First-principles data

r²SCAN+rVV10 run on hydroxylated α-cristobalite SiO₂(101) (single silanols, 4.9 OH/nm²), reaction O-H* + SiMe3(NHSiMe3) → O-SiMe2(NHSiMe3)* + CH4 (first ligand exchange), 1.63 nm² cell finished: ZPE contribution to E_a (from the adsorbed state) = -0.07 eV, ΔE_ZPE of the TS, referenced to infinitely separated reactants = -0.04 eV, zero-point correction to the adsorption energy of the unreacted molecule = 0.04 eV, ZPE correction to the reaction energy from separated reactants to separated products = -0.01 eV
r²SCAN+rVV10 run on Si(100) 2×1 with both atoms of every dimer bearing one H, etch step (*Si)2(*SiH)SiH + HF(g) → (*Si)(*SiH)SiHF + *SiH (HF breaking the Si-Si back bond), 1.18 nm² cell finished: ΔE_ZPE for the barrier measured from the adsorbed state = -0.13 eV, change in zero-point energy from the separated reactants to the transition state = -0.08 eV, ΔZPE of adsorption before reaction = 0.05 eV, zero-point energy correction to the reaction energy, from separated reactants to product = 0.03 eV
r²SCAN+rVV10 run on Si(110) with H termination away from the reaction site, reaction Si2H6(g) → Si2H5* + H* (dissociative adsorption; Si2H5 goes to the Ge atom and H to the Si atom) at two bonded surface atoms (bare Si and bare Ge), 1.25 nm² cell finished: ZPE(TS) − ZPE(adsorbed state) = 0.00 eV, ZPE contribution to the saddle-point energy relative to the separated reactants = 0.02 eV, zero-point correction to E_ads before reaction = 0.03 eV, zero-point energy correction to the reaction energy from the separated reactants to the product = 0.07 eV